TiWCo3Al3 intermetallic [#166] by PBEsol => magnetization M 0.13 μB per atom
indium vanadium telluride (InVTe3) [#156], -2% (0001) biaxial strain by PBE+D3(BJ) => magnetization M 0.40 μB per atom